{"compound": "BaCa(BO3)F", "space_group": "Cm", "method": "DFT-HSE06", "optical permittivity ε_opt": 2.71, "index of refraction (n)": 1.65, "birefringence magnitude": 0.048, "reflectivity below the band gap": 0.060, "electronic polarizability [Å³ per formula unit]": 8.88}